{"formula": "ZrI2", "case": "S_{I} (site 1 of 2) in a sheet, 1/24 substitution", "xc": "PBEsol", "remark": "doubtful", "electron affinity [eV]": 3.7}
{"formula": "Hf3TiIn(0 0 1)", "sg": "Cmcm", "case": "film thickness 8.7 Å", "xc": "r2SCAN", "workfunction [eV]": 4.0}
{"formula": "CdSn4Te5", "sg": "I4", "case": "(110) surface, 13.9 Å film", "xc": "PBEsol", "workfunction [eV]": 4.3}
{"formula": "K2CuCoH6", "sg": "P-3m1", "case": "(11-20) surface, 8.3 Å film", "xc": "HLE17", "electron affinity [eV]": 3.0}